DFT results

- bare TiN(100), reaction [CH3S]* + Ru(EtCp)2 → EtCp* + [CH3S]Ru(EtCp) (Ru(EtCp)2 = bis(ethylcyclopentadienyl)ruthenium) at a full inhibitor layer of methanethiol (bound by MeSH → CH3S* + ½ H2; 6.2 per nm²), 1.78 nm² cell, gas at 10 Pa: transition-state theory on optB88-vdW//r2SCAN+rVV10 (remark: not checked against measurements; from a constrained structure, not a true saddle; the final products' energy is unknown; with estimated vibrations) log10 of the site-normalised net rate (s⁻¹) at 150 °C, parallel reactions not considered -62.7, log10 of the site-normalised net rate (s⁻¹) at 250 °C, parallel reactions not considered -50.9, log10 of the site-normalised net rate (s⁻¹) at 350 °C, parallel reactions not considered -42.8
- bare Ru(0001) slab, reaction Ru(EtCp)2 → C14H17Ru* + H* (by C-H scission; Ru(EtCp)2 = bis(ethylcyclopentadienyl)ruthenium) at a full inhibitor layer of 1,3-dimethylimidazol-2-ylidene (bound by IMe → C5H7N2* + ½ H2; 3.8 per nm²), 1.57 nm² cell, gas at 10 Pa: transition-state theory on rev-vdW-DF2//r2SCAN+rVV10 (remark: not checked against measurements; a higher saddle may lie on the way; assumes that the H is carried off; with estimated vibrations) log10 of the site-normalised net rate (s⁻¹) at 150 °C, parallel reactions not considered -27.4, log10 of the site-normalised net rate (s⁻¹) at 250 °C, parallel reactions not considered -22.5, log10 of the site-normalised net rate (s⁻¹) at 350 °C, parallel reactions not considered -19.1